DFT results

amorphous Si3N4 with 4.3 NH2 and 4.3 NH per 100 Å² of surface, HfCl4 adsorbed on a full inhibitor layer of 1,2,4-triazole (bound by triazole + NH2* → C2H2N3* + NH3; 3.4 per nm²), less one molecule per cell,, 1.16 nm² surface unit cell, gas-phase pressure of 10 Pa by transition-state theory on r2SCAN+rVV10 (remark: not checked against measurements; one patch of a glass that a learned potential made; the slab has a lower form; with estimated vibrations) -> log10 of the equilibrium fractional coverage by the intact molecule, ignoring reactions (250 °C) 0.0
tetragonal Mn-doped PbTiO3 with the Mn_Ti–V_O pair sitting at its 180° (100) domain wall, a and b axes locked to SrTiO3, migration of a wall held planar, one defect pair per 65 Å² of wall, overall charge 0, nonpolar parent-cell positions (0.5, 0.5, 0.5) and (0.5, 0, 0.5) by r2SCAN on r2SCAN+rVV10 geometries (remark: not checked against measurements) -> barrier for the wall to step through the defect (easier direction) 0.113 eV, barrier for the wall to step through the defect (harder direction) 0.113 eV, highest overall climb for the wall to pass the defect (easier direction) 0.799 eV, highest overall climb for the wall to pass the defect (harder direction) 0.800 eV, barrier for the same area of wall without the defect 0.330 eV
single Fe atom on unsupported monolayer hexagonal BN with a one-ring, six-atom pore, adsorbed state, relaxed by r2SCAN+rVV10 (remark: this method missed its lab check) -> distance from the sheet's mid-plane 0.00 Å
Σ21 (4-21)[11-2] symmetric tilt grain boundary in bcc Mo by r²SCAN (remark: this method missed its lab check) -> grain boundary energy 2.183 J/m², excess volume per area 0.27 Å
IGZO (ZnInGaO4) [R3m, No. 160], Fe substitutional on Ga (Fe_Ga), ordered host lattice, charge-neutral defect with 5 unpaired electron spins, N_defect = 1 x 10^20 cm^-3 by HSE06 (partly with r2SCAN force constants) + T-matrix and Boltzmann transport (remark: the same calculation in r2SCAN missed its lab check; leaves out scattering by the defect's spin or reorientation; the real, disordered material conducts heat much less well) -> mean phonon-defect scattering rate from the force-constant change alone (0.5 THz) 0.00061 ns⁻¹, mean phonon-defect scattering rate from the force-constant change alone (1 THz) 0.0089 ns⁻¹, mean phonon-defect scattering rate from the force-constant change alone (1.5 THz) 0.041 ns⁻¹, mean phonon-defect scattering rate from the force-constant change alone (2 THz) 0.14 ns⁻¹, mean phonon-defect scattering rate from the force-constant change alone (3 THz) 2.0 ns⁻¹, mean phonon-defect scattering rate from the force-constant change alone (4 THz) 3.0 ns⁻¹
copper (Cu) [Fm-3m, No. 225], substitutional Mn on the Cu site at the maximum of the generalized stacking fault energy (GSFE) curve for 1/2[1-10] slip on the (110) plane by PBEsol on r2SCAN geometries (remark: not checked against measurements) -> segregation energy (on the site nearest the fault plane, negative if bound) 0.074 eV, segregation energy (on the lowest site near the fault, negative if bound) -0.036 eV
formation of SiH3Cl and SiHCl(SiH3)2 from Cl2 and SiH(SiH3)3 in aqueous solution, solutes in molecular (undissociated) form, 1 M in pure water, implicit solvation only by LC-ωPBE-D3(BJ)/SMD//B3LYP-D4 (remark: checked against only a few measurements) -> Gibbs energy of reaction at 25 °C -343.5 kJ/mol
Ag at the (10-12)[1-210] symmetric tilt grain boundary in hcp Ru, 1.46 solute atoms per nm² by GGA-PBEsol (remark: the same calculation in r2SCAN missed its lab check) -> segregation energy from its most stable site in bulk Ru (negative if bound) (most stable site) -0.59 eV